Calculated properties

According to DFT-LDA, the (100) surface of Ir2Rh in I4/mmm (6.7 Å film) has an E_vac − EF of 4.58 eV. According to DFT (r2SCAN), a thin film exposing the (11-20) face of IrB (~14 Å thick, outermost Ir replaced by Ni) has an E_vac − EF of 5.18 eV. According to hybrid DFT (HSE06), a (100)-oriented tetragonal Nb4CrN5 surface in I4/m, no. 87 (10.3 Å thick film) (remark: doubtful) has an E_vac − EF of 3.18 eV. At the vdW-DF3-opt1 level, a (010)-oriented orthorhombic NbRu2NiAl2 surface in Amm2, no. 38 (8.4 Å thick film) shows an E_vac − EF of 4.81 eV. According to hybrid DFT (HSE06), a thin film exposing the (100) face of Co2Ge (~7 Å thick, outermost Co replaced by Ir) (remark: doubtful: the run may have ended in a false, metastable or unconverged electronic or spin state) has an E_vac − EF of 4.86 eV. According to OFR2, a (001)-oriented monoclinic Hf2Ti2N3 surface in C2/m, no. 12 (15.2 Å thick film) has an E_vac − EF of 3.45 eV. According to r²SCAN+rVV10, a (100)-oriented orthorhombic VNi5 surface in Cmmm, no. 65 (7.0 Å thick film) has an E_vac − EF of 4.89 eV. According to DFT (PBEsol), a (110) film of ScAuZnAl (about 9 Å thick) has an E_vac − EF of 4.23 eV.